Computed values

- hydroxylated MgO(111), with 13.1 bridging OH per nm², surface Mg atom (bonded to 5 O; 1.1 Å below the adsorbate-free surface's top heavy atom; one of 2 alike) beside intact adsorbed SiCl4, coverage 1.09 per nm²: PBEsol ΔSCF on r2SCAN+rVV10 geometries (remark: its lab check passed, but had no case like this; a bond of the surface opens) Mg 2p3/2 core-level shift with respect to the substrate line 0.30 eV